ZrTa2Te6 (space group C2/m) / r²SCAN+rVV10 / calculated monolayer band gap: 0.00 eV
GeNiPd(001) slab (space group P4/nmm), Pd-terminated, with Ge beneath / r2SCAN meta-GGA / outward displacement of the outermost Pd atoms relative to the slab centre: -0.20 Å
BrI3Pb3S(001) slab (space group P21/m), I-terminated, with Br beneath, from the bulk band edges / HSE06 hybrid DFT / conduction band minimum below the vacuum level: 3.64 eV
BeCdSe2 (space group Pna21), interstitial Cd, in the growth that favours it most / r²SCAN with HSE06 band edges / energy of formation for net charge +2 with the electron chemical potential at the VBM: -0.38 eV / energy of formation for net charge +1 with the electron chemical potential at the VBM: 1.46 eV / energy of formation for net charge 0 with the electron chemical potential at the VBM: 3.62 eV / energy of formation for net charge -1 with the electron chemical potential at the VBM: 6.40 eV / energy of formation for net charge -2 with the electron chemical potential at the VBM: 9.25 eV